formula, space group, system, theory, remark, calculated energy gap [eV]
ZrTe2S6, C2/m, -3% biaxial strain in the (001) plane, r2SCAN0, -, 2.02
tetragonal Cd₂OTe, "I-42d, No. 122", under biaxial strain of -1.5% in the (001) plane, r2SCAN+rVV10, doubtful: the gap is so narrow that the bands may be crossed or inverted, 0.04